PBEsol ΔSCF on r2SCAN geometries predicts that an O atom (bonded to 2 Zr at 1.99 to 2.15 Å and 1 Ti at 2.09 Å; 3.0 Å from the defect's centre; 1.9 Å into the orthorhombic Hf0.5Zr0.5O2 from the electrode's outer plane that the polarization points towards) at interstitial H (1.8 Å into the orthorhombic Hf0.5Zr0.5O2 from the electrode's outer plane that the polarization points towards) in a stack of TiN(111)–Hf$_{0.5}$Zr$_{0.5}$O$_{2}$–TiN(111) sandwich structure with Hf$_{0.5}$Zr$_{0.5}$O$_{2}$ in the orthorhombic phase (remark: atoms' shifts narrowly missed their lab check; one small model of the interface; the stack's own moments are left out; the oxide's binding energies are probably too high) has a core-level O 1s binding energy (from the Fermi level, calibrated to one measured line) of 530.75 eV. TASK predicts that N substituting for O near the a-SiO$_{2}$/a-InGaZnO$_{4}$ interface (6.5 Å into the amorphous InGaZnO4 from interface 1, at a site bonded to 1 Ga + 1 In + 1 Zn) (remark: one site in one model; includes a wider rearrangement of the stack; a lower state of another sort isn't counted; not converged with the cell's size; an unsure charge correction; the same calculation in HSE06 missed its lab check) has an effective correlation energy U (charge +4) of 1.21 eV. LAK on r2SCAN geometries predicts that an O atom (bonded to 3 Ga; 3.89 Å from the defect) at an O vacancy (charge +2; the missing O was bonded to 4 Ga; nearest metals Ga at 2.1 Å, Ga at 2.2 Å, Ga at 2.3 Å, Ga at 2.5 Å and Ga at 3.4 Å) in Ga$_{2}$O$_{3}$ in the amorphous phase (remark: such values missed their lab check; a learned potential made the glass) has a quadrupole coupling C_Q of ¹⁷O of 4.18 MHz. detailed balance with unit sticking on optB88-vdW//rev-vdW-DF2 gives AlHCl2 adsorbed on Al/Cu-terminated θ-CuAl2(101) (remark: the same calculation in rev-vdW-DF2 missed its lab check on binding energies) a log10 of the desorption rate constant in s⁻¹ (200 °C) of 2.3, a log10 of the desorption rate constant in s⁻¹ (300 °C) of 4.8 and a log10 of the desorption rate constant in s⁻¹ (400 °C) of 6.5. DD-PBE0 on HSE06 geometries predicts that N replacing O complexed with Sn replacing Hf in monoclinic hafnium(IV) oxide (charge 0, spin 1/2, on the O site with 3 Hf at a mean 2.08 Å, about C1 symmetry, nucleus: Hf with 6 O at 2.03 to 2.23 Å and 1 N at 2.16 Å, 2.16 Å from the atom with the most spin) (remark: this charge is never the stable one) has a net spin on the atom (in its Voronoi cell) of -0.002 electrons. ωB97M-V//r2SCAN+rVV10 gives the reaction Sc* + 3 F* + 3 Ga(NMe2)3(g) → Sc vacancy + Sc(NMe2)3(g) + 3 GaF(NMe2)2(g) at a top Sc atom (originally bonded to 5 F) on ScF3(100) at its fivefold site (1.62 nm² cell) (remark: r2SCAN+rVV10 missed its lab check on which materials etch; includes a rearrangement of the surface; the vacancy's form may be peculiar to r2SCAN+rVV10) an overall reaction energy per atom removed of 7.49 eV. RPBE gives diffusion of the pair of substitutional Ge and a vacancy on Al sites in bulk L12 Al3Sc (remark: not checked against measurements) a migration barrier of 1.05 eV. r2SCAN+rVV10 predicts that the band of the Si-O stretch of OH bonded to Si (mixed with the bend of OH bonded to Si; motion of the slab's own bonds; the higher in wavenumber of 2 such; 3 modes per cell) at the reacting site before the step O-H* + HfCl4 → O-HfCl3* + HCl on Si$_{0.5}$Ge$_{0.5}$(100) decorated with OH on each dimer's Si atom and H on its Ge atom, zigzag along the row (1.2 nm² cell) (remark: not checked against measurements; one random arrangement of the alloy) has an infrared intensity (per cell, field normal to the surface) of 8.1 km/mol. r2SCAN ΔSCF on r2SCAN+rVV10 geometries predicts that an N atom (in NH; bonded to H, and to O of the surface; accepting an H bond from O) of reacted atomic N (turned into NH (with H from the slab, on O)) on amorphous Al$_{2}$O$_{3}$ bearing 7.2 OH groups per square nanometer (coverage 0.90 per nm²) (remark: not checked against measurements; one small patch, and a learned potential made the glass; the surface is metastable, as it has a lower form; other products may be lower; less sure, as electrons probably drifted into a level that the hole pulls down; about the mean of a spin-split line) has a core-level N 1s binding-energy shift (relative to N bonded to 3 H in gaseous NH3) of -0.25 eV and a final-state (screening) part of the N 1s shift (relative to N bonded to 3 H in gaseous NH3) of -2.10 eV. r2SCAN+rVV10 gives the band of the symmetric N-C stretch of CH3 bonded to N (one mode per cell) at the reacting site before the step O-Hf(C5H5)(NMe2)(OH)* + H2O → O-Hf(C5H5)(OH)2* + HNMe2 (earlier: HfCp(NMe2)3 binds at O-H and loses NMe2 as HNMe2, then H2O replaces the grafted group's NMe2 with OH, releasing HNMe2) on α-cristobalite SiO$_{2}$(101) surface with 4.9 single silanol groups per nm² (1.6 nm² cell) a mean length of the stretching bonds of 1.458 Å, a Cartesian force constant between the bond's two atoms (along the bond) of 19.5 eV/Å² and a share of the named motion in the band of 71 %. optB86b-vdW on r2SCAN geometries gives an interstitial Au atom in columbium carbide (NbC) in #225 (remark: not checked against measurements; it pushes an atom of C off its site) a solution energy (against bulk Au) of 8.47 eV. PBEsol on r2SCAN geometries predicts that one impact of a neutral 50 eV Ar atom on bare Si(100), with buckled dimers (p(2×2)) (incident at 55° from the normal, on a line that passes 1.52 Å from Si 0.7 Å below the top and 1.34 Å from Si 1.4 Å below the top, slab at 0 K) (remark: not checked against measurements; not converged with the k-mesh; one trajectory, not a mean) has a lasting energy change (of the relaxed slab and whatever left it, at rest, over the untouched slab and the free projectile) of 6.36 eV. RPBE gives Ag/Re(0001) (single adatom, B step, triangular microfacet) (remark: the same calculation in r2SCAN+rVV10 missed its lab check on metal adatoms) an adsorption energy at the step's foot, from the free atom (negative if bound) of -2.355 eV. r²SCAN predicts that Zn,Mo-codoped polar orthorhombic ZrO$_{2}$ (Pca2₁) with 3.12% Zn and 3.12% Mo on the cation sites (stress-free, one quasi-random Zr30ZnMoO64 cell, uniform polarization reversal with oxygen crossing the cation planes, through Pbcm) (remark: the same calculation in r2SCAN+rVV10 missed its lab check; real films switch at far lower fields) has an intrinsic coercive field from the path's steepest slope (forward) of 14.2 MV/cm and an intrinsic coercive field from the path's steepest slope (backward) of 13.9 MV/cm. HSE06 gives an O monovacancy near the interface of Al$_{2}$O$_{3}$-capped, In-terminated InP(001) (5.8 Å into the amorphous Al2O3 from interface 2, the lower cation-terminated (001) face of InP against Al2O3, at a site bonded to 3 Al) (remark: one site in one model; shallow levels aren't counted; a nearby site is lower; a lower state of another sort isn't counted; a lower structure may be missing) a stable charge with the Fermi level at the VBM of InP of 2 e and a stable charge with the Fermi level at the CBM of InP of 0.00 e. r2SCAN+rVV10 with HSE06 band edges gives Be replacing Pb in rock-salt lead monosulfide (in the growth that favours it most, with chemical potentials relative to the elements of -1.14 eV for Be and 0 eV for Pb) (remark: not checked against measurements) a formation energy with Fermi level at valence band top (charge 0) of 1.27 eV and a formation energy with Fermi level in mid gap of 1.27 eV. ωB97M-V/SMD//B3LYP-D4 predicts that solution-phase (water) cleavage of Si-H in cluster SiH$_{2}$(GeH$_{3}$)-H representing SiGe, by HF accompanied by H$_{3}$O⁺ (3 further explicit waters, etchant at 1 mol/L, its parts already together, direct path with no adduct) (remark: this method missed its lab check; the change with temperature is unreliable) has a Gibbs energy barrier at 80 °C (largest rise from the reactants or any minimum reached first) of 107.5 kJ/mol and a log10 of the Eyring rate per bond in s⁻¹ (80 °C, 1 mol/L of preassociated etchant) of -3.0. optB86b-vdW on r2SCAN geometries gives vacancy-mediated migration of In in tantalum diboride (TaB$_{2}$) in #191 (on Ta's site, paired with a vacancy of Ta) (remark: the same calculation in r2SCAN missed its lab check) an activation energy of diffusion at a fixed vacancy concentration of 5.37 eV. r2SCAN+rVV10 gives wurtzite Al$_{0.67}$Sc$_{0.33}$N carrying Hf on the cation sublattice at 8.33% site occupancy and C on the anion sublattice at 8.33% site occupancy (stress-free, one quasi-random Al28Sc16Hf4C4N44 cell) a mean Born effective charge of Al (perpendicular to c) of 2.68 e, a mean Born effective charge of Al (along c) of 2.72 e, a mean Born effective charge of Sc (perpendicular to c) of 3.04 e, a mean Born effective charge of Sc (along c) of 3.46 e, a mean Born effective charge of Hf (perpendicular to c) of 3.38 e and a mean Born effective charge of Hf (along c) of 4.30 e. binary-encounter-Bethe (BEB) theory on G0W0 levels//ωB97X-D3(BJ) predicts that gaseous InMe2(SiCl3) (name: dimethyl(trichlorosilyl)indium) (remark: this method missed its lab check) has a peak total electron-impact ionization cross section of 24.3 Å². HSE06 on r2SCAN geometries gives an ordered alloy with bismuth at a site fraction x = 1/8 on the nitrogen sublattice of aluminium nitride (AlN) in #186 (wurtzite structure, neutral Al8N7Bi cell of symmetry P3m1, in shear on (10-10) along [-12-10], other stresses relaxed) (remark: not checked against measurements; earlier instabilities weren't tested) an ideal shear strength (estimated at r2SCAN's peak strain) of 8.72 GPa. r²SCAN gives Si replacing Zn complexed with Sn replacing Zn in zinc monoxide (ZnO) (charge +2, Cs symmetry, local vibrational mode: the highest of 6, mainly a stretch of O-Si) a share of the mode's kinetic energy (on an O 1.62 Å from the defect's Si) of 0.61, a share of the mode's kinetic energy (on the defect's Si) of 0.37 and an angle of the motion from the c axis (for the defect's Si) of 21 degrees. collision-limit rate theory on ωB97M-V//ωB97X-D3(BJ) predicts that the formation of Y(SiCl$_{3}$)Cl$_{2}$ from YCl$_{3}$ and SiCl$_{2}$ via gas-phase insertion (remark: this method missed its lab check on rates; no saddle was found, and the real rate may be far lower; a species has a lower isomer; may be far slower at low pressure; the bond is only partly broken in the product) has a log10 of an upper bound on the reaction probability per collision (400 °C, high-pressure limit) of -0.1. harmonic transition-state theory on RPBE//rev-vdW-DF2 predicts that the reaction Rh(EtCp)(cod)* → Rh(cyclo[CH2CH2CHCHCH2CHCHCH])(EtCp)* + H* on Rh(111) precovered with 1.3 (EtCp) per nm² (1.57 nm² cell, cod: 1,5-cyclooctadiene) (remark: any barrier to entering the layer is left out; may be too fast, as any rise to the separated fragments isn't counted) has a log10 of the reaction probability per collision from the gas (300 °C, if the layer doesn't block it) of -19.7.